Calculated properties

Crystal, Space group, System, Functional, Remark, Result
Rb2GeClBr3, Immm, -, PET-OMat-S (machine-learned potential), -, K0 16 GPa
NaBi2, Fd-3m, -, r2SCAN, doubtful, density of states N(E) averaged over approximately EF ± 0.4 eV 0.264 states/eV per atom
Sc3SeS2, Immm, -, LDA (VWN), -, density of states N(E) averaged over approximately EF ± 0.2 eV 0.562 states/eV per atom
ZrTi4NbN6, P3m1, -, r2SCAN, -, density of states N(E) averaged over approximately EF ± 0.4 eV 0.405 states/eV per atom
YbPtGe(001) slab, Pnma, 7.4 Å thick, TM, -, work function φ 3.12 eV
ordered Sn0.125Ge0.125Si0.75, P3m1, "Ga_Ge defect, 1 out of 4", PET-MAD-S 1.6 (machine-learned potential), -, energy of substitution 0.21 eV
BaScSn(100) slab, P4/nmm, 5.0 Å thick, r2SCAN, -, work function φ 2.64 eV
ZrRh3Zn2, P-3m1, -, r2SCAN, -, unit cell dimension a 4.369 Å; c 10.65 Å
AgSbTe2(010) slab, C2/m, 4.3 Å thick, GAM, -, EA 3.53 eV
ordered HfS0.5Te1.5, C2/m, "two-dimensional crystal, 1 monolayer", LDA, -, density of states N(E) averaged over approximately EF ± 0.2 eV 0.210 states/eV per atom
perovskite LuGaO3(100) slab, Pnma, 8.3 Å thick, SOGGA, -, EA 3.67 eV
Mn(010) slab, Cmcm, 13.7 Å thick, optB86b-vdW, doubtful: it includes the strain energy of another functional's geometry, surface energy per unit area 3.60 J/m^2
Mg4MnPd5, P4/mmm, "(110) surface, 8.5 Å film", r2SCAN, not the ground state, work function φ 4.06 eV
Ti3N(10-10) slab, R-3c, 7.3 Å thick, PBEsol, -, density of states N(E) averaged over approximately EF ± 0.2 eV 0.956 states/eV per atom
MgCdZnO3, P2/m, "Ga_Zn defect (site 2 of 2), Ga doping level: 25%", r2SCAN, -, unit cell dimension a 5.481 Å; length of lattice vector b 3.129 Å; c 7.670 Å; ⟨d⟩ from the doped site to its 6 NNs 2.031 Å; per-atom volume change ΔV/V0 1.042 %
PtS2O8, C2/m, "Sb_Pt defect, 1 out of 4", MS-B86bl, -, M_tot per cell 0.999 Bohr magnetons; highest spin moment of any atom 0.282 Bohr magnetons